First-principles data

Task: estimate the DFT-HSE06 result for Sr3CaAu2P2 in Cm.
Answer: bulk modulus B 31 GPa

Task: estimate the PET-OMAD-S+D3(BJ) (machine-learned potential) result for SrZrPdTe3 in P2_1/m.
Answer: bulk modulus B 56 GPa

Task: estimate the MACE-MPA-0 (machine-learned potential) result for GdY3C8 in Immm.
Answer: bulk modulus B 111 GPa

Q: What does PET-OMAD-S (machine-learned potential) give for InAl5As6 in C2?
A: The bulk modulus B is 65 GPa.

Q: What does DFT-PBEsol give for ScAuAg in P4/nmm?
A: The bulk modulus B is 118 GPa.

Task: estimate the DFT-PBEsol result for silver tetrabromomercurate (Ag2HgBr4) in I-42m.
Answer: bulk modulus B 11 GPa

Task: estimate the DFT (LDA) result for Ni4SnGeS8 in F-43m.
Answer: bulk modulus B 105 GPa

Q: What does DFT-r2SCAN give for SrAg4Zn in P-6m2?
A: The bulk modulus B is 69 GPa.

Q: What does DFT-r2SCAN give for NaCuZnSnS4 in I-4?
A: The bulk modulus B is 58 GPa.

Task: estimate the PET-OMAD-S+D3(BJ) (machine-learned potential) result for Hf2Zr2S7Se in Cm.
Answer: bulk modulus B 49 GPa

Q: What does MACE-MPA-0 (machine-learned potential) give for YAgAl in P-6m2?
A: The bulk modulus B is 65 GPa.

Q: What does MACE-MPA-0 (machine-learned potential) give for Fe5GaAl4 in P4/mmm?
A: The bulk modulus B is 132 GPa.

Task: estimate the DFT-PBEsol result for NbV2 in P6_3/mmc.
Answer: bulk modulus B 199 GPa

Task: estimate the MACE-MPA-0 (machine-learned potential) result for Cs2In2As2O in C2/m.
Answer: bulk modulus B 24 GPa

Task: estimate the MACE-MPA-0 (machine-learned potential) result for Rb2LiTiCl6 in P-3m1.
Answer: bulk modulus B 17 GPa

Q: What does DFT-PBEsol give for MgZrPdAg in F-43m?
A: The bulk modulus B is 119 GPa.